Compound; Symmetry; Case; Functional; Remark; Result; experiment
AlAsGaN; R3m, no. 160; -; PET-OMAD-S (machine-learned potential); doubtful: it includes the strain energy of another functional's geometry; formation energy per atom -0.10 eV/atom; -
rock-salt CTa; Fm-3m, no. 225; -; PBEsol; without LO-TO splitting; maximum zone-center phonon frequency (no LO-TO splitting) 563 1/cm; -
Ti3Pt2NiGe3; I-4m2; +3.6% biaxial strain in the (001) plane, other dimensions held; r²SCAN; -; "strain energy 42.41 meV per atom; avg. in-plane stress (+ = tension) 10.65 GPa"; -
CuPtW2; Pmm2, no. 25; constrained to the W2IrPt lattice; r²SCAN; -; "average distance from each atom to its closest neighbor 2.703 Å; average nearest-neighbor distance at the 12-coordinate Cu site 2.768 Å"; -
C; -; freestanding sheet, under an in-plane biaxial strain of +1.2%; SCC-DFTB+LJ (tight binding); without LO-TO splitting; maximum zone-center phonon frequency (no LO-TO splitting) 1686 1/cm; -
BaSe2; Cmcm, no. 63; -; PBEsol; -; "calculated density 4.805 g/cc; average distance from each atom to its closest neighbor 2.732 Å; a-axis lattice constant 5.466 Å; lattice parameter b 12.10 Å; c-axis lattice parameter 6.173 Å; mean first-shell distance ⟨R⟩ for the Se site 2.437 Å"; BaSe2 (ThC2 type, C2/c): density 4.94 g/cm³ (X-ray diffraction)
CoPd3Si8; Pmmm, no. 47; -; PBE; -; formation energy per atom -0.24 eV/atom; -
Al3NiRhRu; P4mm, no. 99; -; PET-OMat-S (machine-learned potential); without LO-TO splitting; maximum zone-center phonon frequency (no LO-TO splitting) 373 1/cm; -
delta-WN; P-6m2; -0.5% uniaxial strain along [1-100]; PET-OMat-S (machine-learned potential); without LO-TO splitting; maximum zone-center phonon frequency (no LO-TO splitting) 391 1/cm; -
GeIn4La3; I4/mcm, no. 140; -; PBEsol; -; density of electronic states g(E) within roughly 0.4 eV on either side of the Fermi level 0.629 states/eV per atom; -
AlGa5P6; Cm, no. 8; -; PBE; -; calculated VBM–CBM gap 1.62 eV; -
AuBiTe4; P2/m, no. 10; -; PBEsol; -; "a-axis lattice constant 5.837 Å; lattice parameter b 4.188 Å; c-axis lattice parameter 7.353 Å; calculated density 8.469 g/cc; average distance from each atom to its closest neighbor 2.829 Å; lattice parameter β (conventional cell) 91.58 deg"; -
Ca3Zr2HfO9; P-3m1; -; PBE; -; volume 14.2 Å³/atom; -
ilmenite-type MnNiO3; R-3, no. 148; -2.4% isotropic strain within the (11-20) plane; PBEsol; -; volume 8.8 Å³/atom; -
BBiInPd6; P-6, no. 174; -; r²SCAN; -; density of electronic states g(E) within roughly 0.2 eV on either side of the Fermi level 0.318 states/eV per atom; -
In8Te3Se3S2; P3m1; +2.4% uniaxial strain along [1-100], other dimensions held; HSE06@PBE; doubtful: the gap is so narrow that the bands may be crossed or inverted; calculated min. direct gap 0.124 eV; -